First-principles data

formula  space group  case  functional  remark  result
initially bare wurtzite-structure ZnO(10-10) in which each of 3.0 O per nm² has been replaced by 2 Br  -  A = 1.34 nm² per surface cell  r2SCAN+rVV10  a rebuilt layer, which a real surface needn't reach  number of broken back bonds per cell 2
amorphous In-Ga oxide (In:Ga = 2:1)  -  In atom (bonded to 6 O at 2.10 to 2.31 Å), defect-free, quenched sample 8  LAK on r2SCAN geometries  such values missed their lab check, which had only other elements; a learned potential made the glass  ¹¹⁵In C_Q -155 MHz
gaseous MnCp(CO)2(PH3)  -  name: dicarbonyl(cyclopentadienyl)(phosphine)manganese  binary-encounter-Bethe (BEB) theory on G0W0 levels//ωB97X-D3(BJ)  not checked against measurements  total electron-impact ionization cross section at 8 eV 0.184 Å²; total electron-impact ionization cross section at 10 eV 0.935 Å²; total electron-impact ionization cross section at 12 eV 2.04 Å²; total electron-impact ionization cross section at 15 eV 4.32 Å²; total electron-impact ionization cross section at 20 eV 9.82 Å²; total electron-impact ionization cross section at 30 eV 18.1 Å²
amorphous phase of In-Ga-Zn-O with 4:1:1 cation stoichiometry  -  O atom (bonded to 3 In at 2.23 Å), quenched sample no. 7, free of defects  LAK on r2SCAN geometries  such values missed their lab check; a learned potential made the glass  ¹⁷O NMR quadrupolar coupling parameter C_Q 3.15 MHz
the reaction Al(N(CH3)2)3* → Al(N(CH3)2)2* + N(CH3)2* on Al/Sc-terminated Al3Sc(111) precovered with 5.4 I per nm²  -  2.03 nm² cell  rev-vdW-DF2  this method missed its lab check on clean surfaces' barriers; it binds differently on the clean surface  change in transition-state energy from the clean surface, with both energies relative to the gas 1.74 eV
hydroxylated m-HfO2(-111) with 2.3 terminal and 2.3 bridging OH groups per nm²  -  band of the O-H stretch of hydrogen-bonded OH bonded to two Hf (2 modes per cell) at the reacting site before the step O-H* + SiH3(NSi2H6) → O-SiH3* + disilazane, A_cell = 1.3 nm²  r2SCAN+rVV10  such values missed their lab check in r2SCAN+rVV10; rough for a hydrogen-bonded group  ν_anh (Morse estimate) 2811 cm-1
surface reaction CHCCHCHC_ads → CHCHC_ads + CHC_ads over Ir(100)  -  -  optB88-vdW//rev-vdW-DF2  the same calculation in rev-vdW-DF2 missed its lab check  forward barrier E_a,fwd, referenced to the adsorbed reactant 1.64 eV
reaction Mo(C6H6)2* → Mo(cyclo[CCHCHCHCHCH])(C6H6)* + H* on Si-terminated tetragonal MoSi2(112) precovered with 1.2 C6H6 per nm²  -  lateral cell area: 1.65 nm²  harmonic transition-state theory on RPBE//rev-vdW-DF2  an adsorbed state may be short-lived; may be too fast, as any rise to the separated fragments isn't counted; the reactant is unbound in this method, so this means little  log10 k_fwd (s⁻¹) at 200 °C 0.0; log10 k_fwd (s⁻¹) at 300 °C 2.1; log10 k_fwd (s⁻¹) at 400 °C 3.6
4H-SiC  -  complex formed by vanadium at the Si position and a vacancy on the C sublattice, ground-state configuration in each charge state  HSEsol  the spin is unsure; not checked against measurements  relaxation volume in charge state 0 -1.4 Å³; strain derivative of the formation energy in charge state 0 under tensile biaxial strain in the (001) plane -68 meV/%; rate of change of the formation energy with uniaxial-stress tensile strain along [100], q = 0, lowest value over orientations -61 meV/%; rate of change of the formation energy with uniaxial-stress tensile strain along [100], q = 0, highest value over orientations 41 meV/%
AlN  -  Mg–Mg defect pair (Mg(Al)–Mg(Al)), charge +1, spin 3/2, about C1 symmetry, nucleus: N with 3 Al at 1.90 to 1.93 Å and 1 Mg at 2.12 Å, 3.27 Å from the atom with the most spin  PBEsol on HSE06 geometries  not a gapped ground state in this method  a_iso(¹⁴N) 2.53 MHz; axial part b of the ¹⁴N hyperfine interaction (A∥ = a_iso + 2b) 5.55 MHz; e²Qq/h (¹⁴N) 2.45 MHz; Voronoi spin population of the atom 0.381 electrons
(110) surface of tungsten, initially bare, with 1.2 fluorine atoms added per square nanometer  -  recoil ejection of WF from the surface, WF incl. shared ligands, outward surface-normal recoil of 11.43 eV (one trajectory), 10 W-W and 1 F-W surface bonds, W 1.62 Å below the top atom, 0.85 nm² cell, 0 K  r2SCAN molecular dynamics  -  backward pull on the WF unit 173.58 fs into the trajectory 1.19 eV/Å; backward pull on the WF unit 229.16 fs into the trajectory 0.58 eV/Å
GaAlSb2  P-4m2  Ru on Al's site, an ordered alloy  HSE06  a charge may not be stable  lowest thermodynamically stable charge state -2 e